Crystal	Case	Method	Remark	Binding energy per atom against isolated adatoms (positive if bound) [eV]	Energy to detach one atom as an isolated adatom [eV]	Binding energy per atom against free atoms (positive if bound) [eV]	Energy to split into adsorbed clusters of 4 and 2 atoms [eV]	Energy to split into adsorbed clusters of 3 and 3 atoms [eV]
In_6/β-Si3N4(10-10) with surface NH2 and NH densities of 4.5 and 4.5 nm⁻², respectively	lowest-energy structure found, unreacted with the surface	r2SCAN+rVV10	this method missed its lab check	0.99	1.50	1.88	1.51	1.90